Hf$_5$N$_4$ (C2/m, monoclinic) was studied in DFT (r2SCAN), where its formation energy from the elements equals -1.7 eV per atom.
sulvanite-type Cu$_3$NbS$_4$ was studied in HSE06+D3, where its formation energy from the elements equals -0.6 eV per atom.